DFT results

CuAl4 (R-3m); SevenNet-l3i5 (machine-learned potential); compression modulus 91 GPa
Au5Y (F-43m); SevenNet-0 (machine-learned potential); compression modulus 117 GPa
AlMoTi4 (P4/mmm); PET-MAD-S 1.6 (machine-learned potential) (remark: doubtful: the cell is unstable against strain in DFT); compression modulus 120 GPa
HfPt2 (I4/mmm); GGA-PBEsol; compression modulus 215 GPa
In2AlNSb2 (P3m1); HSE; compression modulus 58 GPa
CaN2Cl2 (C2/m); vdW-DF3-opt2; compression modulus 11 GPa
Ru2CuAl3 (P4/mmm); GGA-PBEsol; compression modulus 181 GPa
NiNb2 (P6_3/mmc); MACE-MPA-0 (machine-learned potential); compression modulus 172 GPa
Pt3NiRu4P4 (P-43m); HSEsol; compression modulus 281 GPa
CuAg5 (Pmmm); EAM (force field); compression modulus 112 GPa
AlVO4 (F-43m); BLYP; compression modulus 92 GPa
BiFeTe (P2_1/c); GGA-PBEsol; compression modulus 102 GPa
Ti2RuHfN2 (Pm); PET-MAD-S 1.6 (machine-learned potential); compression modulus 210 GPa
MgB2GeO6 (R-3); GGA-PBEsol; compression modulus 162 GPa
SnZn2Al3 (P4/mmm); PET-MAD-S 1.6 (machine-learned potential); compression modulus 68 GPa
Sc2SbSe (P4/mmm); GGA-PBEsol; compression modulus 79 GPa